crystal  case  functional  remark  ¹⁷O isotropic hfcc [MHz]  smallest-magnitude ¹⁷O A-tensor principal component [MHz]  principal ¹⁷O HFCC (middle in magnitude) [MHz]  ¹⁷O hyperfine coupling A_zz (largest-magnitude principal value) [MHz]
am-InGaZnO4  O atom (neighbours Ga at 1.84 Å (which has 3 O), Ga at 1.84 Å (4 O), In at 2.27 Å (5 O); 2.92 Å from the defect) at an O vacancy (charge +1; the missing O was bonded to 1 In, 2 Ga and 1 Zn; nearest metals Ga at 2.0 Å, In at 2.4 Å, Ga at 2.5 Å, Ga at 2.8 Å and Zn at 2.9 Å)  LAK on r2SCAN geometries  not checked against measurements; a learned potential made the glass; it may ionize in a larger cell; this form is never the stable one in HSE06  -61.9  -51.8  -52.3  -81.5